Simulation summary

Compound	Symmetry	Functional	Remark	Highest phonon wavenumber at q = 0 (without LO–TO splitting) [cm⁻¹]
HfSc2N	Immm, No. 71	GGA-PBEsol	without LO-TO splitting	513